(112)-oriented CuAu-ordered GaSb0.5As0.5 surface in P-4m2, Ga2SbAs-terminated, with Ga2SbAs beneath, from the bulk band edges by HSE06 hybrid DFT => electron affinity 4.23 eV